Formula, Case, Theory, Remark, XPS chemical shift of Ni 2p3/2 from the substrate component [eV]
"bare NiSi(010), in the setting Pnma, whose b is the shortest axis", "surface Ni atom (bonded to 6 Si, and to Mo of the adsorbate; 1.3 Å below the adsorbate-free surface's top heavy atom) beside intact adsorbed MoO2Cl2, coverage 0.89 per nm²", PBEsol ΔSCF on r²SCAN+rVV10 geometries, "its lab check passed, but had no case like this; the thin slab distorts; the surface is metastable, as it has a lower form", -0.20